Computed values

gaseous Co(SiCl3)(CO)3, name: tricarbonyl(trichlorosilyl)cobalt / binary-encounter-Bethe (BEB) theory on Hartree-Fock orbitals with an ωB97M-V threshold (remark: not checked against measurements; its ionization threshold is unsure; Hartree-Fock's electronic state may differ from DFT's) / total electron-impact ionization cross section at 10 eV 0.350 Å² / total electron-impact ionization cross section at 12 eV 0.748 Å² / total electron-impact ionization cross section at 15 eV 2.16 Å² / total electron-impact ionization cross section at 20 eV 5.70 Å² / total electron-impact ionization cross section at 30 eV 12.2 Å² / total electron-impact ionization cross section at 50 eV 18.4 Å²
gaseous SeHI, name: hydridoiodoselenium / binary-encounter-Bethe (BEB) theory on Hartree-Fock orbitals with an ωB97M-V threshold (remark: not checked against measurements) / total electron-impact ionization cross section at 10 eV 0.263 Å² / total electron-impact ionization cross section at 12 eV 1.11 Å² / total electron-impact ionization cross section at 15 eV 2.95 Å² / total electron-impact ionization cross section at 20 eV 5.55 Å² / total electron-impact ionization cross section at 30 eV 8.34 Å² / total electron-impact ionization cross section at 50 eV 9.89 Å²
gaseous AlCl(AsH3), name: (arsine)chloroaluminium / binary-encounter-Bethe (BEB) theory on Hartree-Fock orbitals with an ωB97M-V threshold (remark: not checked against measurements) / total electron-impact ionization cross section at 10 eV 0.493 Å² / total electron-impact ionization cross section at 12 eV 1.29 Å² / total electron-impact ionization cross section at 15 eV 3.17 Å² / total electron-impact ionization cross section at 20 eV 6.41 Å² / total electron-impact ionization cross section at 30 eV 9.96 Å² / total electron-impact ionization cross section at 50 eV 12.0 Å²
gaseous Si(SiMe3)Cl3, name: trichloro(trimethylsilyl)silane / binary-encounter-Bethe (BEB) theory on Hartree-Fock orbitals with an ωB97M-V threshold (remark: not checked against measurements) / total electron-impact ionization cross section at 10 eV 0.0438 Å² / total electron-impact ionization cross section at 12 eV 0.394 Å² / total electron-impact ionization cross section at 15 eV 2.29 Å² / total electron-impact ionization cross section at 20 eV 7.88 Å² / total electron-impact ionization cross section at 30 eV 15.7 Å² / total electron-impact ionization cross section at 50 eV 22.0 Å²
gaseous In(OSiH3), name: (siloxo)indium / binary-encounter-Bethe (BEB) theory on Hartree-Fock orbitals with an ωB97M-V threshold (remark: not checked against measurements) / total electron-impact ionization cross section at 10 eV 0.0296 Å² / total electron-impact ionization cross section at 12 eV 0.490 Å² / total electron-impact ionization cross section at 15 eV 1.67 Å² / total electron-impact ionization cross section at 20 eV 3.79 Å² / total electron-impact ionization cross section at 30 eV 6.57 Å² / total electron-impact ionization cross section at 50 eV 8.91 Å²
gaseous Sn(OtBu)4, name: tetrakis(tert-butoxo)tin / binary-encounter-Bethe (BEB) theory on Hartree-Fock orbitals with an ωB97M-V threshold (remark: not checked against measurements) / total electron-impact ionization cross section at 10 eV 0.189 Å² / total electron-impact ionization cross section at 12 eV 0.924 Å² / total electron-impact ionization cross section at 15 eV 4.03 Å² / total electron-impact ionization cross section at 20 eV 14.5 Å² / total electron-impact ionization cross section at 30 eV 31.3 Å² / total electron-impact ionization cross section at 50 eV 46.2 Å²
gaseous Rh(OH)2, name: dihydroxorhodium / binary-encounter-Bethe (BEB) theory on Hartree-Fock orbitals with an ωB97M-V threshold (remark: not checked against measurements; Hartree-Fock's electronic state may differ from DFT's) / total electron-impact ionization cross section at 10 eV 0.0297 Å² / total electron-impact ionization cross section at 12 eV 0.159 Å² / total electron-impact ionization cross section at 15 eV 0.850 Å² / total electron-impact ionization cross section at 20 eV 2.48 Å² / total electron-impact ionization cross section at 30 eV 5.04 Å² / total electron-impact ionization cross section at 50 eV 7.39 Å²
gaseous GaMe(NH2)2, name: diamido(methyl)gallium / binary-encounter-Bethe (BEB) theory on Hartree-Fock orbitals with an ωB97M-V threshold (remark: not checked against measurements) / total electron-impact ionization cross section at 10 eV 0.142 Å² / total electron-impact ionization cross section at 12 eV 0.607 Å² / total electron-impact ionization cross section at 15 eV 1.65 Å² / total electron-impact ionization cross section at 20 eV 3.99 Å² / total electron-impact ionization cross section at 30 eV 7.34 Å² / total electron-impact ionization cross section at 50 eV 10.3 Å²
gaseous Si(iPr)F2, name: difluoro(isopropyl)silicon / binary-encounter-Bethe (BEB) theory on Hartree-Fock orbitals with an ωB97M-V threshold (remark: not checked against measurements) / total electron-impact ionization cross section at 10 eV 0.181 Å² / total electron-impact ionization cross section at 12 eV 0.397 Å² / total electron-impact ionization cross section at 15 eV 1.04 Å² / total electron-impact ionization cross section at 20 eV 3.16 Å² / total electron-impact ionization cross section at 30 eV 7.12 Å² / total electron-impact ionization cross section at 50 eV 10.8 Å²
gaseous CoCl2(C2H4), name: dichloro(ethylene)cobalt / binary-encounter-Bethe (BEB) theory on Hartree-Fock orbitals with an ωB97M-V threshold (remark: not checked against measurements; Hartree-Fock's electronic state may differ from DFT's) / total electron-impact ionization cross section at 10 eV 0.0113 Å² / total electron-impact ionization cross section at 12 eV 0.240 Å² / total electron-impact ionization cross section at 15 eV 1.90 Å² / total electron-impact ionization cross section at 20 eV 4.91 Å² / total electron-impact ionization cross section at 30 eV 9.22 Å² / total electron-impact ionization cross section at 50 eV 12.9 Å²
gaseous SnCl2(NH3), name: amminedichlorotin / binary-encounter-Bethe (BEB) theory on Hartree-Fock orbitals with an ωB97M-V threshold (remark: not checked against measurements) / total electron-impact ionization cross section at 10 eV 0.182 Å² / total electron-impact ionization cross section at 12 eV 0.748 Å² / total electron-impact ionization cross section at 15 eV 2.81 Å² / total electron-impact ionization cross section at 20 eV 6.01 Å² / total electron-impact ionization cross section at 30 eV 10.1 Å² / total electron-impact ionization cross section at 50 eV 13.1 Å²
gaseous AsBr, name: arsenic monobromide / binary-encounter-Bethe (BEB) theory on Hartree-Fock orbitals with an ωB97M-V threshold (remark: not checked against measurements) / total electron-impact ionization cross section at 10 eV 0.307 Å² / total electron-impact ionization cross section at 12 eV 0.870 Å² / total electron-impact ionization cross section at 15 eV 2.40 Å² / total electron-impact ionization cross section at 20 eV 4.51 Å² / total electron-impact ionization cross section at 30 eV 6.87 Å² / total electron-impact ionization cross section at 50 eV 8.23 Å²
gaseous RuH(CO)2, name: dicarbonylhydridoruthenium / binary-encounter-Bethe (BEB) theory on Hartree-Fock orbitals with an ωB97M-V threshold (remark: not checked against measurements; Hartree-Fock's electronic state may differ from DFT's) / total electron-impact ionization cross section at 10 eV 0.312 Å² / total electron-impact ionization cross section at 12 eV 0.978 Å² / total electron-impact ionization cross section at 15 eV 2.20 Å² / total electron-impact ionization cross section at 20 eV 4.22 Å² / total electron-impact ionization cross section at 30 eV 7.63 Å² / total electron-impact ionization cross section at 50 eV 10.6 Å²
gaseous ZnF(acac), name: (acetylacetonato)fluorozinc / binary-encounter-Bethe (BEB) theory on Hartree-Fock orbitals with an ωB97M-V threshold (remark: not checked against measurements) / total electron-impact ionization cross section at 10 eV 0.104 Å² / total electron-impact ionization cross section at 12 eV 0.399 Å² / total electron-impact ionization cross section at 15 eV 1.08 Å² / total electron-impact ionization cross section at 20 eV 3.78 Å² / total electron-impact ionization cross section at 30 eV 8.74 Å² / total electron-impact ionization cross section at 50 eV 13.8 Å²
gaseous SnH3(tBu), name: (tert-butyl)trihydridotin / binary-encounter-Bethe (BEB) theory on Hartree-Fock orbitals with an ωB97M-V threshold (remark: not checked against measurements) / total electron-impact ionization cross section at 10 eV 0.151 Å² / total electron-impact ionization cross section at 12 eV 0.548 Å² / total electron-impact ionization cross section at 15 eV 2.19 Å² / total electron-impact ionization cross section at 20 eV 5.89 Å² / total electron-impact ionization cross section at 30 eV 11.2 Å² / total electron-impact ionization cross section at 50 eV 15.1 Å²
gaseous InHF, name: fluorohydridoindium / binary-encounter-Bethe (BEB) theory on Hartree-Fock orbitals with an ωB97M-V threshold (remark: not checked against measurements) / total electron-impact ionization cross section at 10 eV 0.148 Å² / total electron-impact ionization cross section at 12 eV 0.378 Å² / total electron-impact ionization cross section at 15 eV 0.830 Å² / total electron-impact ionization cross section at 20 eV 1.85 Å² / total electron-impact ionization cross section at 30 eV 3.23 Å² / total electron-impact ionization cross section at 50 eV 4.69 Å²
gaseous ZnMe(dmae), name: (2-dimethylaminoethoxo)(methyl)zinc / binary-encounter-Bethe (BEB) theory on Hartree-Fock orbitals with an ωB97M-V threshold (remark: not checked against measurements) / total electron-impact ionization cross section at 10 eV 0.208 Å² / total electron-impact ionization cross section at 12 eV 0.789 Å² / total electron-impact ionization cross section at 15 eV 2.18 Å² / total electron-impact ionization cross section at 20 eV 5.89 Å² / total electron-impact ionization cross section at 30 eV 11.9 Å² / total electron-impact ionization cross section at 50 eV 17.5 Å²
gaseous InCl3(PMe3), name: trichloro(trimethylphosphine)indium / binary-encounter-Bethe (BEB) theory on Hartree-Fock orbitals with an ωB97M-V threshold (remark: not checked against measurements) / total electron-impact ionization cross section at 10 eV 0.00538 Å² / total electron-impact ionization cross section at 12 eV 0.433 Å² / total electron-impact ionization cross section at 15 eV 3.06 Å² / total electron-impact ionization cross section at 20 eV 8.47 Å² / total electron-impact ionization cross section at 30 eV 16.1 Å² / total electron-impact ionization cross section at 50 eV 22.6 Å²
gaseous AgCl(N2), name: chloro(dinitrogen)silver / binary-encounter-Bethe (BEB) theory on Hartree-Fock orbitals with an ωB97M-V threshold (remark: not checked against measurements; Hartree-Fock's electronic state may differ from DFT's) / total electron-impact ionization cross section at 10 eV 0.0681 Å² / total electron-impact ionization cross section at 12 eV 0.877 Å² / total electron-impact ionization cross section at 15 eV 2.09 Å² / total electron-impact ionization cross section at 20 eV 4.25 Å² / total electron-impact ionization cross section at 30 eV 7.50 Å² / total electron-impact ionization cross section at 50 eV 10.3 Å²
gaseous ZnMe(NSi2H6), name: (disilylamido)(methyl)zinc / binary-encounter-Bethe (BEB) theory on Hartree-Fock orbitals with an ωB97M-V threshold (remark: not checked against measurements) / total electron-impact ionization cross section at 10 eV 0.110 Å² / total electron-impact ionization cross section at 12 eV 0.515 Å² / total electron-impact ionization cross section at 15 eV 2.13 Å² / total electron-impact ionization cross section at 20 eV 5.79 Å² / total electron-impact ionization cross section at 30 eV 10.9 Å² / total electron-impact ionization cross section at 50 eV 14.7 Å²
gaseous SeI4, name: selenium tetraiodide / binary-encounter-Bethe (BEB) theory on Hartree-Fock orbitals with an ωB97M-V threshold (remark: not checked against measurements) / total electron-impact ionization cross section at 10 eV 0.866 Å² / total electron-impact ionization cross section at 12 eV 3.47 Å² / total electron-impact ionization cross section at 15 eV 8.11 Å² / total electron-impact ionization cross section at 20 eV 14.5 Å² / total electron-impact ionization cross section at 30 eV 21.2 Å² / total electron-impact ionization cross section at 50 eV 24.8 Å²
gaseous ReO2(NMe2), name: (dimethylamido)dioxorhenium / binary-encounter-Bethe (BEB) theory on Hartree-Fock orbitals with an ωB97M-V threshold (remark: not checked against measurements; Hartree-Fock's electronic state may differ from DFT's) / total electron-impact ionization cross section at 10 eV 0.235 Å² / total electron-impact ionization cross section at 12 eV 0.603 Å² / total electron-impact ionization cross section at 15 eV 1.50 Å² / total electron-impact ionization cross section at 20 eV 4.07 Å² / total electron-impact ionization cross section at 30 eV 8.48 Å² / total electron-impact ionization cross section at 50 eV 12.5 Å²
gaseous SnMe3(vinyl), name: trimethyl(vinyl)tin / binary-encounter-Bethe (BEB) theory on Hartree-Fock orbitals with an ωB97M-V threshold (remark: not checked against measurements) / total electron-impact ionization cross section at 10 eV 0.0928 Å² / total electron-impact ionization cross section at 12 eV 0.886 Å² / total electron-impact ionization cross section at 15 eV 2.54 Å² / total electron-impact ionization cross section at 20 eV 6.72 Å² / total electron-impact ionization cross section at 30 eV 12.5 Å² / total electron-impact ionization cross section at 50 eV 16.9 Å²
gaseous FeF(CO), name: carbonylfluoroiron / binary-encounter-Bethe (BEB) theory on Hartree-Fock orbitals with an ωB97M-V threshold (remark: not checked against measurements; its ionization threshold is unsure; Hartree-Fock's electronic state may differ from DFT's) / total electron-impact ionization cross section at 10 eV 0.0940 Å² / total electron-impact ionization cross section at 12 eV 0.239 Å² / total electron-impact ionization cross section at 15 eV 0.439 Å² / total electron-impact ionization cross section at 20 eV 1.37 Å² / total electron-impact ionization cross section at 30 eV 3.32 Å² / total electron-impact ionization cross section at 50 eV 5.32 Å²